Computed values

formula	system	method	shortest bond from adsorbate O to surface Al [Å]	largest change in Cr-C bond length on adsorption [Å]
adsorption structure of Cr(CO)6 on bare, non-hydroxylated α-Al2O3(0001)	adsorbed without dissociation, 0.73/nm²	r2SCAN+rVV10	2.12	-0.027